Calculated properties

[r²SCAN+U+rVV10] hexagonal RbMnCl3: energy above hull = 0.0 meV/atom, density = 3.16 g/cm³ [observed: density 3.09 g/cm³ (hexagonal, hexagonal BaTiO3 type, pycnometry)]